Simulation summary

Crystal, Symmetry, Method, Result, measured
CuLu₂O₁₄S₂Te₂, P1̄, r2SCAN shifted to the HSE06 gap, refractive index in the long-wavelength limit 1.74; electronic contribution to the dielectric constant 3.03; n(589 nm) 1.76; Δn(λ → ∞) 0.097; Δn(589 nm) 0.105; Abbe number 56, -
AuBa₂O₆Sc, Fm3̄m, r2SCAN shifted to the HSE06 gap, refractive index in the long-wavelength limit 2.33; electronic contribution to the dielectric constant 5.44; n(589 nm) 2.47; Abbe number 11; lowest photon energy with direct absorption coefficient α_dir ≥ 1 μm⁻¹ 3.02 eV; calculated absorption onset energy minus bandgap 0.05 eV, -
RbBaTaS4, Pnma, r2SCAN+rVV10 shifted to the HSE06 gap, refractive index in the long-wavelength limit 2.20; electronic contribution to the dielectric constant 4.84; n(589 nm) 2.32; Δn(λ → ∞) 0.022; Δn(589 nm) 0.041; Abbe number 13, -
LiMg₂NpO₆, R3, r2SCAN shifted to the HSE06 gap, refractive index in the long-wavelength limit 2.05; electronic contribution to the dielectric constant 4.22; n(589 nm) 2.13; Δn(λ → ∞) 0.028; Δn(589 nm) 0.035; Abbe number 17, -
MgO₆RuTa, P4₂nm, r2SCAN shifted to the HSE06 gap, refractive index in the long-wavelength limit 2.48; electronic contribution to the dielectric constant 6.17; n(589 nm) 2.75; Δn(λ → ∞) 0.082; Δn(589 nm) 0.042; lowest photon energy with direct absorption coefficient α_dir ≥ 1 μm⁻¹ 2.46 eV, -
Ag2Co2GeO6, C2/m, r2SCAN+U shifted to the HSE06 gap, refractive index in the long-wavelength limit 2.27; electronic contribution to the dielectric constant 5.13; n(589 nm) 2.36; Δn(λ → ∞) 0.098; Δn(589 nm) 0.104; Abbe number 17, -
Ca₃O₇Sn₂, Cmcm, r2SCAN shifted to the HSE06 gap, refractive index in the long-wavelength limit 1.88; electronic contribution to the dielectric constant 3.52; n(589 nm) 1.91; Δn(λ → ∞) 0.034; Δn(589 nm) 0.035; Abbe number 38, -
CrGaNbO₆, P4₂nm, r2SCAN+U shifted to the HSE06 gap, refractive index in the long-wavelength limit 2.49; electronic contribution to the dielectric constant 6.22; n(589 nm) 2.84; Δn(λ → ∞) 0.040; Δn(589 nm) 0.052; lowest photon energy with direct absorption coefficient α_dir ≥ 1 μm⁻¹ 1.78 eV, -
ordered Sr₀.₅Ca₀.₅I₂, P2/m, r2SCAN+rVV10 shifted to the HSE06 gap, refractive index in the long-wavelength limit 1.90; electronic contribution to the dielectric constant 3.60; n(589 nm) 1.95; Δn(λ → ∞) 0.018; Δn(589 nm) 0.020; Abbe number 25, -
Cl₂F₁₂Pb₇, P6̄, r2SCAN shifted to the HSE06 gap+SOC, refractive index in the long-wavelength limit 1.96; electronic contribution to the dielectric constant 3.84; n(589 nm) 2.01; Δn(λ → ∞) 0.031; Δn(589 nm) 0.036; Abbe number 27, -
K4U3O10, Cmmm, r2SCAN+U shifted to the HSE06 gap, refractive index in the long-wavelength limit 1.94; electronic contribution to the dielectric constant 3.77; n(589 nm) 1.99; Δn(λ → ∞) 0.022; Δn(589 nm) 0.018; Abbe number 26, -
Al₁₀MgO₁₆, R3m, r2SCAN shifted to the HSE06 gap, refractive index in the long-wavelength limit 1.68; electronic contribution to the dielectric constant 2.82; n(589 nm) 1.69; Δn(λ → ∞) 0.009; Δn(589 nm) 0.008; Abbe number 82, "Al10MgO16 (spinel, Fd-3m): refractive index = 1.729 (at 589 nm, synthetic)"
Cl₆S₄Zr, P1̄, r2SCAN+rVV10 shifted to the HSE06 gap, refractive index in the long-wavelength limit 2.31; electronic contribution to the dielectric constant 5.34; n(589 nm) 2.70; Δn(λ → ∞) 0.553; Δn(589 nm) 0.843; lowest photon energy with direct absorption coefficient α_dir ≥ 1 μm⁻¹ 2.23 eV, -
Ag₂Hg₇I₆P₈, C2/m, r2SCAN+rVV10 shifted to the HSE06 gap, refractive index in the long-wavelength limit 3.10; electronic contribution to the dielectric constant 9.60; n(589 nm) 3.34; Δn(λ → ∞) 0.223; Δn(589 nm) 0.900; lowest photon energy with direct absorption coefficient α_dir ≥ 1 μm⁻¹ 1.67 eV, -
Cr₂F₁₁KSr₂, I4/mmm, r2SCAN+U shifted to the HSE06 gap, refractive index in the long-wavelength limit 1.47; electronic contribution to the dielectric constant 2.16; n(589 nm) 1.48; Δn(λ → ∞) 0.002; Δn(589 nm) 0.002; Abbe number 79, -
C₉H₁₄ClN₃O₃, P2₁, r2SCAN+rVV10 shifted to the HSE06 gap, refractive index in the long-wavelength limit 1.70; electronic contribution to the dielectric constant 2.90; n(589 nm) 1.73; Δn(λ → ∞) 0.248; Δn(589 nm) 0.284; Abbe number 29, -
Sr2Al3O6F, P-1, r2SCAN shifted to the HSE06 gap, refractive index in the long-wavelength limit 1.61; electronic contribution to the dielectric constant 2.60; n(589 nm) 1.63; Δn(λ → ∞) 0.007; Δn(589 nm) 0.007; Abbe number 65, -
C₇H₄N₃OTl, P2₁/c, r2SCAN+rVV10 shifted to the HSE06 gap, refractive index in the long-wavelength limit 1.97; electronic contribution to the dielectric constant 3.89; n(589 nm) 2.10; Δn(λ → ∞) 0.365; Δn(589 nm) 0.436; Abbe number 8.4, -
F₆MoSr, C2/m, r2SCAN+U shifted to the HSE06 gap, refractive index in the long-wavelength limit 1.44; electronic contribution to the dielectric constant 2.06; n(589 nm) 1.45; Δn(λ → ∞) 0.025; Δn(589 nm) 0.029; lowest photon energy with direct absorption coefficient α_dir ≥ 1 μm⁻¹ 4.60 eV, -
Cl₂Pb₃Se₂, C2/m, r2SCAN+rVV10 shifted to the HSE06 gap, refractive index in the long-wavelength limit 2.87; electronic contribution to the dielectric constant 8.22; n(589 nm) 3.37; Δn(λ → ∞) 0.452; Δn(589 nm) 0.872; lowest photon energy with direct absorption coefficient α_dir ≥ 1 μm⁻¹ 1.86 eV, -
CoInTiS3, P21/m, r2SCAN shifted to the HSE06 gap, refractive index in the long-wavelength limit 3.45; electronic contribution to the dielectric constant 11.9; n(589 nm) 4.01; Δn(λ → ∞) 0.553; Δn(589 nm) 1.397; lowest photon energy with direct absorption coefficient α_dir ≥ 1 μm⁻¹ 1.19 eV, -
CoLu₂O₁₄S₂Te₂, P1̄, r2SCAN+U shifted to the HSE06 gap, refractive index in the long-wavelength limit 1.80; electronic contribution to the dielectric constant 3.23; n(589 nm) 1.82; Δn(λ → ∞) 0.093; Δn(589 nm) 0.103; Abbe number 42, -
K₂NiO₆Rh₂, C2/m, r2SCAN+U shifted to the HSE06 gap, refractive index in the long-wavelength limit 2.83; electronic contribution to the dielectric constant 8.02; n(589 nm) 2.90; Δn(λ → ∞) 1.334; Δn(589 nm) 2.544; lowest photon energy with direct absorption coefficient α_dir ≥ 1 μm⁻¹ 1.26 eV, -
Ba₄Ge₂Se₃Te₅, P1, r2SCAN+rVV10 shifted to the HSE06 gap, refractive index in the long-wavelength limit 2.60; electronic contribution to the dielectric constant 6.74; n(589 nm) 2.94; Δn(λ → ∞) 0.154; Δn(589 nm) 0.416; lowest photon energy with direct absorption coefficient α_dir ≥ 1 μm⁻¹ 1.69 eV, -
HgTiMoO6, P3, r2SCAN shifted to the HSE06 gap, refractive index in the long-wavelength limit 2.38; electronic contribution to the dielectric constant 5.68; n(589 nm) 2.51; Δn(λ → ∞) 0.212; Δn(589 nm) 0.231; Abbe number 15, -
BrH₂Pm, P3̄m1, r2SCAN+rVV10 shifted to the HSE06 gap, refractive index in the long-wavelength limit 2.25; electronic contribution to the dielectric constant 5.07; n(589 nm) 2.41; Δn(λ → ∞) 0.165; Δn(589 nm) 0.277; lowest photon energy with direct absorption coefficient α_dir ≥ 1 μm⁻¹ 2.68 eV, -
EuHfO₆RaZr, F4̄3m, r2SCAN shifted to the HSE06 gap, refractive index in the long-wavelength limit 2.01; electronic contribution to the dielectric constant 4.06; n(589 nm) 2.06; Abbe number 21; lowest photon energy with direct absorption coefficient α_dir ≥ 1 μm⁻¹ 2.84 eV; calculated absorption onset energy minus bandgap 0.03 eV, -
HoNaO₈SeW, I4̄, r2SCAN shifted to the HSE06 gap, refractive index in the long-wavelength limit 1.91; electronic contribution to the dielectric constant 3.65; n(589 nm) 1.94; Δn(λ → ∞) 0.008; Δn(589 nm) 0.007; Abbe number 42, -
Rb2AuBr, Cmcm, r2SCAN+rVV10 shifted to the HSE06 gap, refractive index in the long-wavelength limit 2.20; electronic contribution to the dielectric constant 4.82; n(589 nm) 2.39; Δn(λ → ∞) 0.492; Δn(589 nm) 0.421; lowest photon energy with direct absorption coefficient α_dir ≥ 1 μm⁻¹ 1.69 eV, -
CuF₇Sb, Imma, r2SCAN shifted to the HSE06 gap, refractive index in the long-wavelength limit 1.40; electronic contribution to the dielectric constant 1.96; n(589 nm) 1.41; Δn(λ → ∞) 0.040; Δn(589 nm) 0.045; Abbe number 69, -
Ag₃N₅O₆, Cmc2₁, r2SCAN shifted to the HSE06 gap, refractive index in the long-wavelength limit 1.96; electronic contribution to the dielectric constant 3.83; n(589 nm) 2.03; Δn(λ → ∞) 0.558; Δn(589 nm) 0.644; Abbe number 18, -
CdMnIn4S8, P-4, r2SCAN+rVV10 shifted to the HSE06 gap, refractive index in the long-wavelength limit 2.33; electronic contribution to the dielectric constant 5.42; n(589 nm) 2.47; Δn(λ → ∞) 0.015; Δn(589 nm) 0.020; lowest photon energy with direct absorption coefficient α_dir ≥ 1 μm⁻¹ 2.63 eV, -